crystal & space group & method & result & measured \\
\hline
(H₃O)K(HSO₄)₂ & P2₁/c, monoclinic & r2SCAN shifted to the HSE06 gap & index of refraction at 27° to the a-axis for a wavelength of 589 nm 1.47; refractive index at 589 nm for light polarized along b 1.51; n at 589 nm along the indicatrix axis 43° from the crystallographic c axis 1.54 & - \\
Gd₄O₄(BO₃)Cl & P2₁/c, monoclinic & r2SCAN shifted to the HSE06 gap & index of refraction at 8° to the a-axis for a wavelength of 589 nm 1.88; refractive index at 589 nm nearly normal to the ab plane 1.93; refractive index at 589 nm for light polarized along b 1.93 & - \\
Rb₃K₂ReO₆ & C2/m, monoclinic & r2SCAN shifted to the HSE06 gap & refractive index at 589 nm for light polarized along b 1.99; index of refraction at 4° to the a-axis for a wavelength of 589 nm 1.99; refractive index at 589 nm nearly normal to the ab plane 2.03 & - \\
Rb₂PbBe₂F₈ & R3̄m, rhombohedral & r2SCAN shifted to the HSE06 gap + SOC & no(589 nm) 1.55; nc(589 nm) 1.56 & - \\
Na₂HoYSe₄ & P2/m, monoclinic & r2SCAN+rVV10 shifted to the HSE06 gap & index of refraction at 589 nm for light polarized perpendicular to the ab-plane 2.40; refractive index at 589 nm for light polarized along b 2.57; real part of the refractive index for E ∥ a at 589 nm 2.57 & - \\
Na₄USe₅ & I4/m, tetragonal & r2SCAN shifted to the HSE06 gap + SOC & no(589 nm) 3.10; nc(589 nm) 1.82 & - \\
BaCoNpO₅ & C2/c, monoclinic & r2SCAN+U shifted to the HSE06 gap & n at 589 nm along the indicatrix axis 17° from the crystallographic c axis 2.08; refractive index at 589 nm for light polarized along b 2.20; index of refraction at 41° to the a-axis for a wavelength of 589 nm 2.23 & - \\
AsS₂ & P1̄, triclinic & r2SCAN+rVV10 shifted to the HSE06 gap & principal refractive index at 589 nm (31° from b) 2.67; n at 589 nm along the indicatrix axis 9° from the crystallographic c axis 3.36; n(589 nm) nearly ⊥ bc 3.49 & - \\
Rb₃IrO₂ & Pnnm, orthorhombic & r2SCAN+rVV10 shifted to the HSE06 gap & real part of the refractive index for E ∥ a at 589 nm 2.05; refractive index at 589 nm for light polarized along b 2.10; nc(589 nm) 2.15 & - \\
KGaPo₂ & I4/mcm, tetragonal & r2SCAN+rVV10 shifted to the HSE06 gap & no(589 nm) 3.90; nc(589 nm) 4.33 & - \\
Rb3HfS3 & C2/m & r2SCAN+rVV10 shifted to the HSE06 gap & index of refraction at 15° to the a-axis for a wavelength of 589 nm 1.44; refractive index at 589 nm for light polarized along b 2.03; n at 589 nm along the indicatrix axis 27° from the crystallographic c axis 2.35 & - \\
Na₂GdTbO₄ & I4̄m2, tetragonal & r2SCAN shifted to the HSE06 gap & no(589 nm) 1.87; nc(589 nm) 1.91 & - \\
BiCuP₂Se₆ & R3̄, rhombohedral & r2SCAN+rVV10 shifted to the HSE06 gap & no(589 nm) 3.78; nc(589 nm) 3.08 & - \\
TlAgCeCl₆ & P3̄1c, trigonal & r2SCAN+rVV10 shifted to the HSE06 gap & no(589 nm) 2.66; nc(589 nm) 2.13 & - \\
alpha-NaMnO2 & C2/m & r2SCAN+U shifted to the HSE06 gap & n at 589 nm along the indicatrix axis 23° from the crystallographic c axis 1.78; index of refraction at 47° to the a-axis for a wavelength of 589 nm 2.01; principal refractive index at 589 nm (4° from b) 2.20 & - \\
RbNaZrO₃ & C2/c, monoclinic & r2SCAN shifted to the HSE06 gap & real part of the refractive index for E ∥ a at 589 nm 1.73; nc(589 nm) 1.79; refractive index at 589 nm for light polarized along b 1.82 & - \\
artroeite (PbAl(OH)₂F₃) & - & r2SCAN shifted to the HSE06 gap + SOC & index of refraction at 7° to the a-axis for a wavelength of 589 nm 1.72; n at 589 nm along the indicatrix axis 5° from the crystallographic c axis 1.74; n(589 nm, E nearly ⊥ ac) 1.75 & - \\
Cs₃LaNp₂Te₆ & C2/m, monoclinic & r2SCAN+rVV10 shifted to the HSE06 gap & refractive index at 589 nm nearly normal to the ab plane 2.61; index of refraction at 27° to the a-axis for a wavelength of 589 nm 2.86; principal refractive index at 589 nm (27° from b) 3.42 & - \\
Sc₃GaS₆ & Cmc2₁, orthorhombic & r2SCAN shifted to the HSE06 gap & real part of the refractive index for E ∥ a at 589 nm 2.89; refractive index at 589 nm for light polarized along b 2.82; nc(589 nm) 2.85 & - \\
In₆WO₁₂ & R3̄, rhombohedral & r2SCAN shifted to the HSE06 gap & no(589 nm) 2.21; nc(589 nm) 2.15 & - \\
C₁₁H₁₄N₂OS & P1̄, triclinic & r2SCAN+rVV10 shifted to the HSE06 gap & n at 589 nm along the indicatrix axis 27° from the crystallographic c axis 1.74; principal refractive index at 589 nm (34° from b) 1.83; index of refraction at 55° to the a-axis for a wavelength of 589 nm 1.89 & - \\
Er₂CI₂ & P3̄m1, trigonal & r2SCAN+rVV10 shifted to the HSE06 gap & no(589 nm) 2.70; nc(589 nm) 2.83 & - \\
NiMn₅Br₁₂ & C2/m, monoclinic & r2SCAN+U+rVV10 shifted to the HSE06 gap & index of refraction at 589 nm for light polarized perpendicular to the ab-plane 1.96; real part of the refractive index for E ∥ a at 589 nm 2.02; refractive index at 589 nm for light polarized along b 2.02 & - \\
K2HI2O6Cl & Pca21 & r2SCAN shifted to the HSE06 gap & real part of the refractive index for E ∥ a at 589 nm 1.99; refractive index at 589 nm for light polarized along b 1.90; nc(589 nm) 1.82 & K2HI2O6Cl (phase not stated): refractive index 1.82 (at 1064 nm, greatest principal value), refractive index 1.74 (at 1064 nm, middle principal value) \\